Calculated properties

amorphous Al₂O₃ (7.2 OH per nm²) after chemisorption of CoCp2 as O-Co(C₅H₅)* at O-H* sites with release of CpH, reaction Co(C5H5)* + H2 → CoH* + CpH, 1.11 nm² cell; rev-vdW-DF2//r2SCAN+rVV10 (remark: not checked against measurements; a spin crossing wasn't calculated; its electronic state is in doubt; one patch of a glass that a learned potential made; the precursor's own reaction is doubtful; the reference surface isn't in its lowest form; the reference surface relaxed to a lower form; the slab has a lower form; the surface rearranged as it relaxed); ΔE‡ relative to the separated reactants 0.09 eV
bare cubic TaN(100), distorted, reaction [C5H4N]* + HfCl4 → Cl* + [C5H4N]HfCl3* at a full inhibitor layer of pyridine (bound by pyridine → C5H4N* + ½ H2; 5.2 per nm²), 1.54 nm² cell, gas at 10 Pa; transition-state theory on rev-vdW-DF2//r2SCAN+rVV10 (remark: not checked against measurements; from a constrained structure, not a true saddle; its electronic state is in doubt; the final products' energy is unknown; the ideal slab's distortion is peculiar to this cell; the reference layer relaxed to a lower form; with estimated vibrations); log10(r_net / s⁻¹) per site at 150 °C, competing reactions neglected -48.9; log10(r_net / s⁻¹) per site at 250 °C, competing reactions neglected -39.8; log10(r_net / s⁻¹) per site at 350 °C, competing reactions neglected -33.5
bare TiN(100) surface, reaction Ru(tmm)(CO)3 → Ru(tmm)(CO)2* + CO* (Ru(tmm)(CO)3 = tricarbonyl(trimethylenemethane)ruthenium) at a full inhibitor layer of 1,2-ethanedithiol (bound by ethanedithiol → C2H5S2* + ½ H2; 3.4 per nm²), 1.78 nm² cell; optB88-vdW//r2SCAN+rVV10 (remark: not checked against measurements; the reference layer relaxed to a lower form); energy of the adsorbed products relative to the separated reactants 0.15 eV
non-crystalline HfO₂ with 6.7 surface OH groups per square nanometer, reaction O-H* + HfCp(OMe)3 → O-Hf(OMe)3* + CpH (HfCp(OMe)3 = (cyclopentadienyl)trimethoxohafnium) at a full inhibitor layer of butanethiol (bound by BuSH + OH* → C4H9S* + H2O; 3.3 per nm²), 1.19 nm² cell, gas at 10 Pa; transition-state theory on HSE06-D3(BJ)//r2SCAN+rVV10 (remark: not checked against measurements; one patch of a glass that a learned potential made; with estimated vibrations); log10(r_net / s⁻¹) per site at 150 °C, competing reactions neglected -15.8; log10(r_net / s⁻¹) per site at 250 °C, competing reactions neglected -14.2; log10(r_net / s⁻¹) per site at 350 °C, competing reactions neglected -13.1
Cu₂O(100) with a bridging OH density of 5.6 nm⁻², as a model of the native oxide on Cu, tetrakis(dimethylamido)hafnium adsorbed on a full inhibitor layer of acetylacetone (enol) (bound by Hacac + OH* → C5H7O2* + H2O; 2.8 per nm²), less one molecule per cell,, 1.43 nm² cell; r2SCAN+rVV10; interatomic distance of the closest molecule–surface hydrogen–hydrogen pair 1.85 Å; height of the precursor Hf atom above the topmost heavy atom of the undisturbed layer 1.6 Å; net QTAIM (Bader) charge of the adsorbed species 0.01 e
2×1 reconstruction of Si(100) with one NH₂ and one H coadsorbed on each dimer and NH₂ at the same end of every dimer in a row, reaction Si-H* + Hf(NEtMe)4 → Si-Hf(NEtMe)3* + HNEtMe (Hf(NEtMe)4 = tetrakis(ethylmethylamido)hafnium), 1.18 nm² cell; ωB97M-V//r2SCAN+rVV10 (remark: r2SCAN+rVV10 missed its lab check on barriers; a lower path may exist; crowded by its periodic images); ΔE‡ (from the adsorbed state) 1.40 eV; ΔE‡ relative to the separated reactants 0.28 eV
H-passivated Ge(100)-2×1 with each dimer atom bonded to one H, reaction B2H6 → B2H5* + H* (with further changes of bonds), 1.28 nm² cell; r2SCAN+rVV10; B–Ge separation at the saddle point for the bond that forms 2.18 Å; H–Ge separation at the saddle point for the bond that forms 1.68 Å; dTS(B–H) of the bond cleaved in the reaction 1.52 Å; lower limit of the transition-state imaginary frequency 293 cm⁻¹
amorphous WO3 with 4.1 OH per nm² (a model of tungsten's native oxide), carrying the product of O-H* + Mo(cht)(CO)3 → O-Mo(CO)3(cht·H)*, reaction Mo(CO)3(cht·H)* + H2 → Mo(CO)2(cht·H)(H2)* + CO, 1.46 nm² cell, gas at 10 Pa; transition-state theory on r2SCAN+rVV10 (remark: not checked against measurements; one patch of a glass that a learned potential made; the precursor's own reaction is doubtful; with estimated vibrations); log10(r_net / s⁻¹) per site at 150 °C, competing reactions neglected -12.7; log10(r_net / s⁻¹) per site at 250 °C, competing reactions neglected -9.4; log10(r_net / s⁻¹) per site at 350 °C, competing reactions neglected -7.2; log10(r_net / s⁻¹) per site at 450 °C, competing reactions neglected -5.5
amorphous MoO3 with 4.1 OH per nm² (a model of molybdenum's native oxide), reaction [C2H5O]* + Ru(tmm)(CO)3 → [C2H5O]Ru(tmm)(CO)2* + CO (Ru(tmm)(CO)3 = tricarbonyl(trimethylenemethane)ruthenium) at a full inhibitor layer of ethanol (bound by EtOH + OH* → C2H5O* + H2O; 3.4 per nm²), less one molecule per cell,, 1.46 nm² cell, gas at 10 Pa; transition-state theory on r2SCAN+rVV10 (remark: not checked against measurements; from a constrained structure, not a true saddle; one patch of a glass that a learned potential made; with estimated vibrations); log10(r_net / s⁻¹) per site at 150 °C, competing reactions neglected -15.4; log10(r_net / s⁻¹) per site at 250 °C, competing reactions neglected -12.5; log10(r_net / s⁻¹) per site at 350 °C, competing reactions neglected -10.5
Si₀.₅Ge₀.₅(100) surface with each dimer's Si bearing OH and its Ge bearing H, on alternate sides of the dimer row, reaction Ge-H* + MoOCl4 → Ge-Cl* + MoHOCl3, 1.22 nm² cell; r2SCAN+rVV10 (remark: this method missed its lab check on barriers; an electron probably moves on adsorption; one random arrangement of the alloy); ΔE‡ (from the adsorbed state) 1.13 eV
bare copper(110), reaction HfCl4 → HfCl3* + Cl* at a full inhibitor layer of aniline (bound by aniline → C6H6N* + ½ H2; 3.7 per nm²), 1.08 nm² cell; rev-vdW-DF2//r2SCAN+rVV10 (remark: not checked against measurements; from a constrained structure, not a true saddle; the inhibitors move aside, over an unknown barrier); ΔE‡ relative to the separated reactants 0.42 eV; ΔE‡ (from the adsorbed state) 0.90 eV; ΔE‡ shift of the TS level by the inhibitor (inhibited − uninhibited, best site on each) 1.64 eV
bare ruthenium(0001), reaction [C2H5O]* + Ru(PhEt)(Et-chd) → [C2H5O]Ru(PhEt)* + Et-chd (Ru(PhEt)(Et-chd) = (1-ethyl-1,4-cyclohexadiene)(ethylbenzene)ruthenium) at a full inhibitor layer of ethanol (bound by EtOH → C2H5O* + ½ H2; 5.7 per nm²), 1.57 nm² cell, gas at 10 Pa; transition-state theory on rev-vdW-DF2//r2SCAN+rVV10 (remark: not checked against measurements; from a constrained structure, not a true saddle; the products lie above the transition state; with estimated vibrations); log10 of the probability of reaction per gas-surface collision at 250 °C -27.3